First-principles data

According to HISS, interstitial H near the interface of HfO2 on GaN(0001) (2.4 Å into the GaN from interface 2, the N face, (000-1), of GaN against HfO2, bonded to 1 N at charge +1, bonded to 3 Ga at charge -1) (remark: one site in one model; its depth differs with its charge; the same calculation in HSE06 missed its lab check) has an effective Hubbard correlation energy U of the defect at charge 0 of -4.32 eV. According to transition-state theory on HSE06-D3(BJ)//r2SCAN+rVV10, the etch step (*O)SiF3 + H2O(g) → *OH + SiF3(OH)(g) (H2O breaking the last Si-O back bond; once the site has reacted with 2 HF) on α-quartz SiO2(10-10) with 7.6 vicinal silanols per nm² (1.31 nm² cell) (remark: r2SCAN+rVV10 missed its lab check on barriers) has a common logarithm of the rate in s⁻¹ per empty site for crossing the barrier from the gas at 1 Torr and 25 °C of -9.1, a common logarithm of the rate in s⁻¹ per empty site for crossing the barrier from the gas at 1 Torr and 250 °C of -4.7, a common logarithm of the rate in s⁻¹ per empty site for crossing the barrier from the gas at 1 Torr and 600 °C of -2.3, a log10(k/s⁻¹) for barrier crossing from the adsorbed state at 25 °C of -8.4, a log10(k/s⁻¹) for barrier crossing from the adsorbed state at 250 °C of 0.2 and a log10(k/s⁻¹) for barrier crossing from the adsorbed state at 600 °C of 4.8. According to ωB97M-V//r2SCAN+rVV10, H2 on the clean rutile TiO2(110) surface (intact molecule, surface coverage 0.87 nm^-2) (remark: depends on the slab's thickness) has an adsorption energy E_ads (negative = exothermic) of -0.20 eV. According to harmonic transition-state theory on optB88-vdW//rev-vdW-DF2, the reaction CoCp(CO)2* → CoCp(CO)* + CO* on Co/Si-terminated CoSi(100) precovered with 5.1 I per nm² (surface cell area 1.56 nm²) (remark: the same calculation in rev-vdW-DF2 missed its lab check on clean surfaces' barriers; may be too fast, as any rise to the separated fragments isn't counted) has a log10 of the forward rate constant in s⁻¹ at 200 °C of 6.0, a log10 of the forward rate constant in s⁻¹ at 300 °C of 7.2, a log10 of the forward rate constant in s⁻¹ at 400 °C of 8.0 and a log10 of the reactive uptake coefficient at 300 °C, excluding site blocking by the layer of -7.4. According to transition-state theory with Eckart tunneling on PW6B95-D3(BJ)//ωB97X-D3(BJ), the gas-phase protolysis SiH(N(CH3)2)3 + HCl → SiCl(N(CH3)2)3 + H2 (remark: the same calculation in ωB97M-V missed its lab check on rates) has a common logarithm of the high-pressure limiting rate coefficient in cm³ molecule⁻¹ s⁻¹ at 100 °C of -28.0, a common logarithm of the high-pressure limiting rate coefficient in cm³ molecule⁻¹ s⁻¹ at 200 °C of -24.9, a common logarithm of the high-pressure limiting rate coefficient in cm³ molecule⁻¹ s⁻¹ at 300 °C of -22.8 and a common logarithm of the high-pressure limiting rate coefficient in cm³ molecule⁻¹ s⁻¹ at 400 °C of -21.3. According to rev-vdW-DF2, dissociation of adsorbed SiH2OCH(CH3)2 into adsorbed CH3CH(CH3)O and SiH2 on Si/Ti-terminated C54-TiSi2(131) (axis setting a < b < c) has an O-Si separation at the saddle point for the dissociating bond of 2.22 Å, an imaginary frequency of the transition state (magnitude, rigid slab) of 205 cm^-1, a net adsorbate charge at the transition state from Bader analysis of -0.58 e and a change in forward activation energy on including zero-point energy of -0.03 eV. According to transition-state theory on r2SCAN+rVV10, the reaction Ga(C2H5)3(g) → Ga(C2H5)2* + C2H5* (dissociative adsorption; Ga(C2H5)2 goes to the As atom and C2H5 to the In atom) at two bonded surface atoms (bare In and bare As) on clean InAs(110) (1.57 nm² cell) (remark: this method missed its lab check on barriers; a higher saddle may lie on the way; a lower path may exist) has a log10(k/s⁻¹) from the adsorbed state at 400 °C of 8.2, a log10(k/s⁻¹) from the adsorbed state at 550 °C of 8.9 and a log10(k/s⁻¹) from the adsorbed state at 700 °C of 9.3. According to binary-encounter-Bethe (BEB) theory on G0W0 levels//ωB97X-D3(BJ), gaseous NH2 (name: amino radical) (remark: not checked against measurements) has an electron-impact ionization rate constant (Maxwellian EEDF, T_e = 2 eV) of 2.9e-17 m³/s, an electron-impact ionization rate constant (Maxwellian EEDF, T_e = 3 eV) of 3.3e-16 m³/s, an electron-impact ionization rate constant (Maxwellian EEDF, T_e = 5 eV) of 2.6e-15 m³/s and an electron-impact ionization rate constant (Maxwellian EEDF, T_e = 10 eV) of 1.6e-14 m³/s. At the DFT-r2SCAN level, a Zn atom (bonded to 4 O; 2.70 Å from the defect) at interstitial H (charge -1; as a hydroxyl; nearest metals Zn at 2.4 Å, Zn at 2.4 Å, Zn at 2.7 Å, Zn at 2.7 Å and Zn at 3.0 Å) in amorphous In-Zn-O with In:Zn = 1:5 (remark: such values missed their lab check; a learned potential made the glass; it may ionize in a larger cell; metals trap two of the electrons, and in HSE06 such forms are almost never as stable as charge +1; includes a lasting rearrangement of the glass) shows a ⁶⁷Zn C_Q of 25.4 MHz and an asymmetry η_Q of the quadrupole coupling tensor of 0.67. At the LC-ωPBE-D3(BJ)/SMD//B3LYP-D4 level, Si–Ge bond cleavage in Si(GeH3)(OH)2-GeH3 (a cluster model of SiGe) by HF in aqueous solution (explicit solvation by 2 further H2O, 1 mol dm⁻³ etchant, by an associative mechanism) (remark: this method missed its lab check; the change with temperature is unreliable; ωB97M-V's barriers for Ge and SiGe are far above those from measured etch rates) shows a base-10 logarithm of the per-bond Eyring rate in s⁻¹ at 80 °C and an etchant concentration of 1 mol L⁻¹ of -1.5. According to DFT-HSE06, interstitial O near the interface of amorphous HfO2 on amorphous In3GaZn2O8 (5.4 Å into the amorphous In3GaZn2O8 from interface 2, bonded to 2 O at charge +2, bonded to 2 In + 1 Zn at charge -2) (remark: one site in one model; its depth differs with its charge) has a spin-only total magnetic moment of the supercell, charge state +1 of 1 μ_B, a shortest bond distance from the O atom, to a neighboring O, charge state +1 of 1.326 Å, a net atomic charge on the O atom from IAO population analysis, charge state +1 of -0.15 e and a largest Hirshfeld atomic magnetic moment, on O, in charge state +1 of 0.64 μ_B. According to ωB97M-V/SMD//B3LYP-D4, Ti–O bond cleavage in Ti(OH)2F-OTi(OH)3 (a cluster model of TiO2) by H3PO4 in aqueous solution (1 M etchant, 3 more waters treated explicitly, bond from the metal to the incoming group forms first) (remark: this method missed its lab check; the vibrations don't confirm a saddle; includes the metal's uptake of water; the metal may hold too few waters; forms with a further bridge, which can be much lower, were left out) has a relative Gibbs energy of TS3 (Ti-O scission, 25 °C, separated reactants = 0) of -7.3 kJ/mol. At the RPBE//r2SCAN+rVV10 level, the ligand transfer F* + BCl3 → Cl* + BFCl2, which hands Cl to a top La atom (originally bonded to 9 F; already with 1 Cl in place of as many F) on LaF3(0001) (1.33 nm² cell) (remark: r2SCAN+rVV10 missed its lab check on barriers; a lower path may exist; other bonds change too) shows an activation energy from the adsorbed state of 0.56 eV, an E_TS relative to the separated reactants of 0.51 eV and a reverse barrier from the adsorbed products of 0.74 eV. According to rev-vdW-DF2, an ordered monolayer of the thiol C6H5F9S (R-SH → RS* + H*, R = 1H,1H,2H,2H-perfluorohexyl, H* on a surface anion) on bare monoclinic HfO2(001) (2.53 molecules per nm², 2 per cell) has a number of gauche torsions along the tails, N_g of 0 per cell, an average number of bonds to the surface of 2 per molecule and a bond length ⟨r(S_mol–Hf_surf)⟩ of 2.73 Å. At the r2SCAN on HSE06 geometries level, Al on Si's site next to B on C's site in 4H-SiC [P63mc] (4H polytype, charge +1, spin 1/2, on the hexagonal site of Si and the quasi-cubic site of C, about Cs symmetry, nucleus: Si with 4 C at 1.88 to 1.89 Å, 4.74 Å from the atom with the most spin, mean of 2 alike) (remark: this charge is never the stable one; probably depends on the cell's size; a mean over unlike nuclei or directions) shows a Voronoi spin population of the atom of 0.005 electrons. According to DFT-r2SCAN, an extra Rh atom in amorphous GeO2 (charge +3, mean over cells' lowest sites) (remark: this method missed its lab check; a learned potential made the glass) has a distance from Rh to its nearest neighbor of 1.91 Å. At the LAK on r2SCAN geometries level, an O atom (bonded to 3 Ga at 1.88 to 2.07 Å) in amorphous In-Ga-O with In:Ga = 1:5 (quenched sample no. 3, free of defects) (remark: such values missed their lab check; a learned potential made the glass) shows a ¹⁷O quadrupolar coupling constant C_Q of 5.01 MHz. According to DFT-r2SCAN, F_i at the 90° As-core Shockley partial in GaAs [F-43m, no. 216] (Burgers vector 1/6⟨112⟩, line along ⟨110⟩, glide plane (111), core structure: glide set, with the double-period reconstruction, one defect per 16.0 Å of line) (remark: this method missed its lab check in Si; includes the potential of a charged line, which depends on the cell) has an E_b to the dislocation (q = -1, E_b > 0 attractive) of 0.97 eV. At the HSE06 on r2SCAN geometries level, an O atom (bonded to 1 In and 2 Ga; 3.40 Å from the defect) at an O vacancy (charge +2; the missing O was bonded to 2 Ga and 1 Zn; nearest metals Ga at 1.6 Å, Ga at 2.4 Å, Zn at 2.7 Å, Ga at 3.0 Å and Ga at 3.5 Å) in amorphous InGaZnO_x (In/Ga/Zn molar ratio 1/4/1) (remark: such values missed their lab check; a learned potential made the glass; includes a lasting rearrangement of the glass) shows a ¹⁷O quadrupolar coupling constant C_Q of 3.20 MHz. At the r2SCAN+rVV10 level, the band of the bend of CH bonded to two C and Co (the 2nd highest in wavenumber of 6 such; one mode per cell) at the reacting site after the step CoCp(CO)2 → Co(C5H5)(CO)* + CO* on Ru(0001) with no preadsorbed species (cell area 1.0 nm²) (remark: not checked against measurements; the product may have lower forms) shows a per-cell infrared absorption intensity for light polarized normal to the surface of 0.0 km/mol. At the r2SCAN on r2SCAN+rVV10 geometries level, the reaction Si-CH3 + H2S → Si-SH + CH4 of one molecule with one Si-CH3 bond in methylated silica glass (SiCOH) with equal numbers of methyl groups and Si atoms (simulation cell Si22C22O33H66) (one 1.84 Å bond taken as representative, with the attacked Si bonded to O at 1.63, 1.63, 1.63 Å and C at 1.84 Å and the leaving C bonded to 3 H and 1 Si at 111°, 111° and 111° to the bond) (remark: barely checked against measurements; the glass is a bond-switching model; probably about 0.2 eV too low, to judge by coupled cluster on molecules) shows a transition-state energy relative to the gas-phase molecule and pristine glass of 2.65 eV and an E_TS − E(lowest state of the molecule beside the bond) of 2.44 eV. According to DFT-r2SCAN, diamond (space group Fd-3m) doped with 1.56 at.% substitutional germanium on carbon sites (2.8×10²¹ atoms/cm³) (periodically repeated neutral dopants, lattice constants fixed at the undoped r2SCAN values, no SOC) (remark: not checked against measurements) has an electron–dopant scattering potential (rms matrix element × cell volume) for states 0.88 Å⁻¹ apart and 0.00 eV from the band edge of 17 eV Å³. According to TASK, a regular As-As bond with an added F atom near the Al2O3/As-terminated GaAs(001) interface (1.0 Å inside the GaAs from interface 1, where its top As-terminated (001) surface meets Al2O3) (remark: one site in one model; one charge is only metastable; the passivant doesn't stay bonded at the defect; the defect moves or rebonds away from this site; includes a wider rearrangement of the stack; the same calculation in HSE06 missed its lab check) has a 0/-1 CTL relative to the GaAs VBM of -0.21 eV. At the DFT-r2SCAN level, an O atom (bonded to 2 In and 2 Ga; to 1 In and 2 Ga without the defect; 2.37 Å from the defect) at interstitial H (charge -1; as H on metal; nearest metals Ga at 1.7 Å, Ga at 1.9 Å, Ga at 2.8 Å, Ga at 2.9 Å and In at 3.3 Å) in amorphous In-Ga-Zn oxide (In:Ga:Zn = 3:2:1) (remark: not checked against measurements; a learned potential made the glass; usually not the lowest form at this charge; without the cell's charged background, about 0.2 eV higher per unit of positive charge; with the core hole its sign may differ) shows an initial-state oxygen 1s core-electron binding energy minus its mean value in the film without defects of -0.12 eV and an initial-state O 1s core-level binding energy shift relative to the same atom in the defect-free structure of 0.07 eV.